First-principles data

MACE-MPA-0 (machine-learned potential) predicts that tetragonal YGeS in P4/nmm has an elastic constant C$_{44}$ of 39.58 GPa, an isotropic Poisson ratio (VRH) of 0.234, a longitudinal wave speed c$_{L}$ in a polycrystal of 4.968 km s⁻¹, a shear sound speed (polycrystalline) of 2.928 km s⁻¹ and a Debye temperature from elastic constants of 350.4 K.

DD-r2SCANH predicts that GaScIn2N4 in Cm (-2% biaxial strain in the (100) plane) has a calculated band gap E$_{g}$ of 2.5 eV.

LDA gives ZrFeRhGa in F-43m (at 9 GPa) a calculated band gap E$_{g}$ of 0.0 eV.

PBEsol predicts that tetragonal AuIrSr$_{2}$C in P4/mmm (remark: without LO-TO splitting) has a highest phonon wavenumber at q = 0 (without LO–TO splitting) of 780 1/cm.

PBEsol predicts that hexagonal Zn$_{3}$Cu$_{2}$IrZr$_{3}$ in P$\bar{6}$2m has an electronic density of states near the Fermi level (within about 0.2 eV) of 0.684 states/eV per atom, a G$_{VRH}$ of 59.59 GPa, a Hill-averaged Young's modulus of 156.9 GPa, an elastic constant C$_{11}$ of 246.0 GPa, an elastic constant C$_{12}$ of 97.18 GPa and an elastic constant C$_{13}$ of 115.2 GPa.

AM05 gives LiZnSbO4 in I-4 (remark: without LO-TO splitting) a highest phonon wavenumber at q = 0 (without LO–TO splitting) of 688 1/cm.

r2SCAN+D3(BJ) gives monoclinic V$_{2}$S$_{3}$Se in Pm a net spin moment of 0.3 μB/atom.

r2SCAN gives tetragonal GaGe$_{2}$Sb in I$\bar{4}$2d (at 3 GPa) (remark: without LO-TO splitting) a highest phonon wavenumber at q = 0 (without LO–TO splitting) of 294 1/cm.

PBEsol predicts that CoPtSi4 in P4/mmm (at 3 GPa) has a ρ$_{0}$ × λ (∥ c) of 18.45 10⁻¹⁶ Ω m².

PET-MAD-S 1.6 (machine-learned potential) gives Sr2CaSnTe2Se2 in P2/m a bulk modulus B of 42 GPa.

optB88-vdW gives rhombohedral Bi$_{2}$Al$_{5}$AsSb$_{2}$ in R3m (remark: doubtful: it includes the strain energy of another functional's geometry) an E$_{f}$ of -0.2 eV per atom.

rev-vdW-DF2 gives Sr2Zn2In2GaSn3 in C2 (remark: doubtful: it includes the strain energy of another functional's geometry) an E$_{f}$ of -0.3 eV per atom.